* ZnCu2Zr2 in P4/mbm, tetragonal, Li substitutional on Zn (Li_Zn), on 1 of 6 sublattice sites: DFT-PBEsol density of states within about 0.4 eV of the Fermi level 0.939 states/eV per atom